DFT results

- BeAg2GeO4 in #82: hybrid DFT (HSE06) volume 11.9 Å³ per atom
- Cr<sub>2</sub>ZnC in R-3m: vdW-DF formation energy -0.07 eV per atom
- KCuC2 in P4/mmm: DFT (LDA) electron effective mass 0.56 electron masses
- Os8Al in I4/mmm: DFT (PBEsol) formation energy 0.53 eV per atom
- Fe<sub>2</sub>Pd<sub>3</sub>Au in P4/mmm, spins alternating (100) planes: DFT (PBEsol) volume 14.1 Å³ per atom
- RbInI4O12 in C2, +0.5% biaxial strain in the (001) plane: hybrid DFT (HSE06) computed band gap 4.54 eV
- Ru<sub>6</sub>SiSb in P4/mmm: DFT (r2SCAN) (remark: doubtful: it relaxed to a cell whose proportions differ from the given one's by over 8%) magnetic moment 0.56 μB per atom
- La5Ag4Si in P4/mmm: PET-OMAD-S (machine-learned potential) formation energy -0.43 eV per atom
- YAg<sub>2</sub>Ga<sub>2</sub> in I4/mmm, on the lattice of YAg2Al2: hybrid DFT (HSE06) density of states within about 0.2 eV of the Fermi level 0.355 states/eV per atom
- Hf<sub>4</sub>IrNi<sub>3</sub> in R-3m: MACE-MPA-0 (machine-learned potential) formation energy -0.58 eV per atom
- Ni<sub>3</sub>Sb in I4/mmm: DFT (r2SCAN) bulk modulus 188 GPa
- Pb<sub>5</sub>S<sub>2</sub>SeTe<sub>2</sub> in I4mm, at 6 GPa: hybrid DFT (HSE06) computed band gap 0.17 eV
- C<sub>6</sub>H<sub>14</sub>Cl<sub>4</sub>CoSb<sub>2</sub> in P2<sub>1</sub>/c: rVV10 largest spin moment on one atom 2.422 μB
- Ti<sub>4</sub>Co<sub>3</sub>IrP<sub>4</sub> in P-43m: PET-OMat-S (machine-learned potential) lowest optical phonon at the zone centre (negative if imaginary) 147.0 cm⁻¹
- Ta<sub>4</sub>Mo<sub>3</sub> in C2/m, -1% biaxial strain in the (001) plane: DFT (r2SCAN) longest distance from Mo to its first shell of neighbours 2.810 Å, strain normal to the (001) plane 0.999 %
- Zr<sub>4</sub>FeNiAs<sub>2</sub> in Pm: DFT (r2SCAN) lattice constant a 5.353 Å, lattice constant b 3.706 Å, lattice constant c 7.571 Å, density 7.385 g/cm³, mean distance to the nearest neighbour 2.541 Å, β of the conventional cell 109.6 °
- Mn<sub>3</sub>Ge in P6<sub>3</sub>/mmc, at 12 GPa: DFT (PBEsol) density of states within about 0.2 eV of the Fermi level 1.312 states/eV per atom, spin polarisation near the Fermi level 54.49 %, largest spin moment on one atom 1.333 μB; vs measured: Mn3Ge (D0_19, P63/mmc) at ambient pressure: ordered moment = 2.4 μB (for Mn, 77 K, composition Mn3.4Ge)
- Fe<sub>2</sub>AlGe in Fmm2: DFT (PBEsol) formation energy -0.31 eV per atom
- MnP-type molybdenum monoarsenide, +1.5% uniaxial strain along [010]: hybrid DFT (HSE06) volume 16.0 Å³ per atom
- TeSeO<sub>4</sub> in C2: TM (remark: doubtful: it includes the strain energy of another functional's geometry) formation energy -0.88 eV per atom
- Rb2MgMnF6 in Fm-3m, spins alternating (111) planes: r²SCAN-L (remark: doubtful: it includes the strain energy of another functional's geometry) energy relative to the ferromagnetic start -3.68 meV per Mn atom
- TlAsP<sub>2</sub>S<sub>6</sub> in P2<sub>1</sub>: DFT (r2SCAN) (remark: doubtful: it includes the strain energy of another functional's geometry) formation energy -0.32 eV per atom
- Fe2NiB in I-4: DFT (r2SCAN) lattice constant a 8.541 Å, lattice constant c 4.234 Å, density 7.793 g/cm³, mean distance to the nearest neighbour 2.129 Å, shortest distance from B to its first shell of neighbours 2.112 Å, longest distance from B to its first shell of neighbours 2.233 Å
- Rh<sub>3</sub>In<sub>4</sub> in R-3m: DFT (PBEsol) density of states within about 0.2 eV of the Fermi level 0.503 states/eV per atom